formula, symmetry, case, method, remark, defect formation energy [eV]
Mn2TaS6, "C2/m, no. 12", "neutral S-site vacancy (V_S) (next to 3 Mn), 27-site supercell, all Δμ = 0 relative to the elemental phases", DFT-HSE06, doubtful: it includes the strain energy of another functional's geometry, -0.4
Ga2InP3, "C2, no. 5", "neutral interstitial In (In_i), 36-site supercell, all Δμ = 0 relative to the elemental phases", DFT-r2SCAN, -, 4.3
Mo3TiSe8, "P-6m2, no. 187", "neutral interstitial Ti (Ti_i), 36-site supercell, all Δμ = 0 relative to the elemental phases", DFT-r2SCAN, doubtful: it includes the strain energy of another functional's geometry, -0.5
Sc3SeS2, Immm, "neutral Se vacancy, 30-atom cell, from the pure elements", optPBE-vdW, doubtful: it includes the strain energy of another functional's geometry, 3.3
HfAt4, "P-1, no. 2", "neutral Hf-site vacancy (V_Hf), 30-site supercell, μ_Hf at the Hf-rich limit", r2SCAN+D3(BJ)-ATM, doubtful: it includes the strain energy of another functional's geometry, 4.5
AgY4, "I4/mmm, no. 139", "neutral Ag-site vacancy (V_Ag), 25-site supercell, μ_Ag at the Ag-rich limit", DFT-r2SCAN, -, 1.3
Al2InP3, "R3, no. 146", "neutral P-site vacancy (V_P) (site 4 of 4), 48-site supercell, all Δμ = 0 relative to the elemental phases", vdW-DF2, doubtful: it includes the strain energy of another functional's geometry, 3.3
Cu2TiSb, "P4/mmm, no. 123", "neutral Ti-site vacancy (V_Ti), 32-site supercell, all Δμ = 0 relative to the elemental phases", SG4, doubtful: it includes the strain energy of another functional's geometry, 1.7
BiCuSrS3, "Cmcm, no. 63", "neutral Bi-site vacancy (V_Bi), 36-site supercell, all Δμ = 0 relative to the elemental phases", DFT-HSE06, doubtful: it includes the strain energy of another functional's geometry, 3.6
Zn2Pb3S5, "C2/m, no. 12", "neutral H interstitial defect (H_i), 30-site supercell, all Δμ = 0 relative to the elemental phases", DFT (LDA), doubtful: it includes the strain energy of another functional's geometry, 0.4
Sr2Rh4Sn3Sb, P-4m2, "neutral Sb-on-Rh antisite (site 2 of 3), 30-atom cell, from the pure elements", MACE-MPA-0 (machine-learned potential), -, 1.2
AlMo4W2Ti, "R-3m, no. 166", "neutral W antisite on the Ti site (W_Ti), 32-site supercell, all Δμ = 0 relative to the elemental phases", SG4, doubtful: it includes the strain energy of another functional's geometry, 0.2
SrMg2AuGa, I4mm, "neutral Ga vacancy, 25-atom cell, from the pure elements", DFT-HSE06, doubtful: it includes the strain energy of another functional's geometry, 0.8
InSc2N3, "P4/mmm, no. 123", "neutral In-site vacancy (V_In), 48-site supercell, all Δμ = 0 relative to the elemental phases", r2SCAN+D3(BJ)-ATM, -, 5.1
AlPtLaSi2, "I4mm, no. 107", "neutral Al antisite on the La site (Al_La), 45-site supercell, all Δμ = 0 relative to the elemental phases", r2SCAN-L, doubtful: it includes the strain energy of another functional's geometry, 4.5
TlSc3B, "Pm-3m, no. 221", "neutral Sc-site vacancy (V_Sc), 35-site supercell, all Δμ = 0 relative to the elemental phases", optB88-vdW, doubtful: it includes the strain energy of another functional's geometry, 3.5
Ga2Ti6N, "P4/mmm, no. 123", "neutral Ga-site vacancy (V_Ga), 36-site supercell, all Δμ = 0 relative to the elemental phases", DFT-HSE06, doubtful: it includes the strain energy of another functional's geometry, 3.5
SrMgCu2, P63/mmc, "neutral Cu vacancy, 32-atom cell, from the pure elements", DFT-r2SCAN, doubtful, 0.5
Ru2CoNiAl4, P4/mmm, "neutral Ru vacancy (site 2 of 2), 32-atom cell, from the pure elements", DFT-r2SCAN, -, 1.7
Ni2B, Fm-3m, "neutral B vacancy, 24-atom cell, B-rich", DFT (LDA), doubtful: it includes the strain energy of another functional's geometry, 2.7
WNb2TaS8, "R3m, no. 160", "neutral S-site vacancy (V_S) (site 6 of 8), 36-site supercell, all Δμ = 0 relative to the elemental phases", SevenNet-0 (machine-learned potential), doubtful: it includes the strain energy of another functional's geometry, 2.5
AuAsS4, "P-1, no. 2", "neutral Au-site vacancy (V_Au) (site 1 of 2), 36-site supercell, all Δμ = 0 relative to the elemental phases", r2SCAN+rVV10, -, 1.2
Mn2MgCl6, "C2/m, no. 12", "neutral Cl-site vacancy (V_Cl) (next to 3 Mn), 36-site supercell, all Δμ = 0 relative to the elemental phases", rVV10, not the ground state, 3.7
Cd3Hg3S4Se2, P3m1, "neutral S vacancy (site 1 of 4), 36-atom cell, from the pure elements", DFT-HSE06, doubtful: it includes the strain energy of another functional's geometry, 1.6
Hf5CuZn4, P4/mmm, "neutral Zn vacancy (site 2 of 2), 40-atom cell, from the pure elements", BEEF-vdW, doubtful: it includes the strain energy of another functional's geometry, 1.6
YC, "C2/m, no. 12", "neutral Y-site vacancy (V_Y) (5-fold site), 24-site supercell, μ_C at the C-rich limit", optB88-vdW, doubtful: it includes the strain energy of another functional's geometry, 2.9
ordered AlP0.75As0.25, "Pmm2, no. 25", "neutral As-site vacancy (V_As), 32-site supercell, all Δμ = 0 relative to the elemental phases", rVV10, doubtful: it includes the strain energy of another functional's geometry, 3.5
PdNa2H4, "I4/mmm, no. 139", "neutral O interstitial defect (O_i), 28-site supercell, all Δμ = 0 relative to the elemental phases", DFT (LDA), doubtful: it includes the strain energy of another functional's geometry, -3.0
Y2ScGaN, P4/mmm, "neutral Ga vacancy, 30-atom cell, from the pure elements", SevenNet-l3i5 (machine-learned potential), -, 1.1
In2AgNb, "P4/mmm, no. 123", "neutral In-site vacancy (V_In), 32-site supercell, all Δμ = 0 relative to the elemental phases", optB88-vdW, doubtful: it includes the strain energy of another functional's geometry, 1.0
AlInCr4C2, "P-6m2, no. 187", "neutral C antisite on the Al site (C_Al), 32-site supercell, all Δμ = 0 relative to the elemental phases", DFT-PBEsol, -, 3.8
Mn3Pd12Sb, P4/mmm, "neutral Pd vacancy (site 4 of 5), 32-atom cell, from the pure elements", BEEF-vdW, doubtful: it includes the strain energy of another functional's geometry, 1.0